Computed values

r²SCAN run on HfPd3 [Pm-3m] finished: density of states within about 0.4 eV of the Fermi level = 0.393 states/eV per atom, highest zone-centre vibration of the computed cell = 213.0 cm⁻¹
HSE03 run on LaOsSi3 [Fmm2] finished: density of states within about 0.4 eV of the Fermi level = 0.303 states/eV per atom
r²SCAN run on ruthenium monosilicide [R-3m] finished: density of states within about 0.4 eV of the Fermi level = 0.137 states/eV per atom, shear modulus (Hill average) = 120.6 GPa, Young's modulus (Hill average) = 316.5 GPa, elastic constant C11 = 435.6 GPa, elastic constant C12 = 189.1 GPa, elastic constant C13 = 223.8 GPa
r²SCAN run on ordered Hf0.5Zr0.5Ni2B2 [Cmmm] finished: density of states within about 0.4 eV of the Fermi level = 0.523 states/eV per atom, highest zone-centre vibration of the computed cell = 691.2 cm⁻¹, energy of mixing from HfNi2B2 and ZrNi2B2 in the I4/mmm structure = 0.561 meV/atom
GGA-PBEsol run on Ga2InP2Sb [Cm] finished: density of states within about 0.4 eV of the Fermi level = 0.076 states/eV per atom
vdW-DF2 run on ordered Fe2Sb0.5As0.5 [Imma] finished: density of states within about 0.4 eV of the Fermi level = 0.827 states/eV per atom, spin polarisation near the Fermi level = -26.80 %, largest spin moment on one atom = 2.650 μB
r²SCAN run on GaNi4Ti [C2/m] (remark: doubtful: the average over energy may be far from the value at the Fermi level itself, and can even change the other way) finished: density of states within about 0.4 eV of the Fermi level = 0.652 states/eV per atom
r²SCAN run on GeHfTa [P4/nmm] finished: density of states within about 0.4 eV of the Fermi level = 0.361 states/eV per atom